r2SCAN + T-matrix and Boltzmann transport run on zinc-blende silicon carbide, P_Si, defects of charge +1 at 1 × 10²⁰ cm⁻³, no scattering by free electrons or holes (remark: this method missed its lab check on dopants that give free carriers) finished: LTC at 300 K with the defect modelled solely by its mass difference ΔM = 499 W/mK
PBEsol (partly with r2SCAN force constants) + T-matrix and Boltzmann transport run on diamond cubic silicon, H_i, defects of charge -1 at 1 × 10²⁰ cm⁻³, no scattering by free electrons or holes (remark: the same calculation in r2SCAN missed its lab check on dopants that give free carriers; from a small supercell, whose images affect the defect strongly) finished: κph at 300 K for a 20 nm phonon-boundary scattering length = 13.0 W/mK, κph at 300 K for a 100 nm phonon-boundary scattering length = 26.5 W/mK, κph at 300 K for a 1000 nm phonon-boundary scattering length = 49.2 W/mK